| formula | symmetry | system | functional | remark | result |
|---|---|---|---|---|---|
| MoRb2O2S2 | C2/c | - | r²SCAN+rVV10 | - | Rb phonon band center 80 cm-1; Mo phonon band center 259 cm-1; O phonon band center 418 cm-1; S phonon band center 218 cm-1 |
| MoCu2Se4 | I-42m | at 300 kelvin | r²SCAN+rVV10 | - | κL,a 6.7 W/mK; lattice thermal conductivity along [010] 6.7 W/mK; κL along c 1.4 W/mK |
| WMgSrBaO6 | F-43m | holes | r²SCAN + spin-orbit coupling | - | Seebeck coefficient S at T = 900 K and doping concentration 1e+18 cm⁻³ 851 μV/K; Seebeck coefficient S at T = 900 K and doping concentration 1e+19 cm⁻³ 653 μV/K; Seebeck coefficient S at T = 900 K and doping concentration 1e+20 cm⁻³ 455 μV/K; Seebeck coefficient S at T = 900 K and doping concentration 1e+21 cm⁻³ 256 μV/K |
| In5RhZr | P4/mmm | - | r2SCAN | - | rms Fermi velocity 0.77 ×10⁶ m/s; logarithmic moment ωln of the Eliashberg function 11 meV; coupling-weighted RMS phonon energy 13 meV; Eliashberg function moment 2∫ω α²F(ω) dω 74 meV²; phonon energy at which the cumulative electron-phonon coupling λ(ω) reaches half its total 11 meV; energy of the highest-frequency phonon mode 26 meV |
| ZnSrTeO5 | C2/c | electrons | r²SCAN + spin-orbit coupling | - | Seebeck coefficient S at T = 900 K and doping concentration 1e+18 cm⁻³ -509 μV/K; Seebeck coefficient S at T = 900 K and doping concentration 1e+19 cm⁻³ -314 μV/K; Seebeck coefficient S at T = 900 K and doping concentration 1e+20 cm⁻³ -138 μV/K |
| MgSiAsP | I212121 | - | r2SCAN | - | maximum e33 over all directions 0.19 C/m²; max. longitudinal piezo coefficient d 2.1 pC/N; maximum shear piezoelectric charge constant 6.2 pC/N; absolute hydrostatic piezoelectric constant dh 0.0 pC/N; maximum g33 over all directions 22.3 mV m/N; max. coupling kt² 0.3 % |
| PdCs2I2Br4 | I4/mmm | - | r²SCAN+rVV10 | - | Cs phonon band center 49 cm-1; Pd phonon band center 155 cm-1; I phonon band center 66 cm-1; Br phonon band center 106 cm-1 |
| Ga2SiTe | I-42d | electrons | r²SCAN + spin-orbit coupling | The undoped crystal's own electrons and holes change the coefficient by 10 μV/K or more up to 10¹⁸ per cm³ at 900 K, and the second set's often at heavier doping and lower temperature too. Those values hang on the gap, and on giving electrons and holes the same relaxation time. r2SCAN usually makes a gap too narrow. HSE06 gives these bands a gap of 1.28 eV | Seebeck coefficient S at room temperature and doping concentration 1e+18 cm⁻³ -541 μV/K; Seebeck coefficient S at room temperature and doping concentration 1e+19 cm⁻³ -346 μV/K; Seebeck coefficient S at room temperature and doping concentration 1e+20 cm⁻³ -168 μV/K; Seebeck coefficient S at room temperature and doping concentration 1e+21 cm⁻³ -52 μV/K |